crystal	space group	system	functional	result
Mg2Ir2Ga	P4/mbm	neutral Ga-on-Mg antisite, 40-atom cell, from the pure elements	DFT-r2SCAN	formation energy 0.54 eV
ZrSb	Cmcm	Va_Sb⁰ (9-fold site), 36-atom cell, Sb-rich	DFT-r2SCAN	formation energy 2.92 eV
RbO2	C2/c	(010) surface, 6.8 Å film	r2SCAN+D3(BJ)	density of states within about 0.2 eV of the Fermi level 1.291 states/eV per atom
ScSrSb	P4/nmm	Mg_Sc, 1 in 8	DFT-PBEsol	lattice constant a 4.535 Å; lattice constant c 8.495 Å; mean distance from the doped site to its 8 nearest neighbours 3.106 Å; change in volume per atom -0.019 %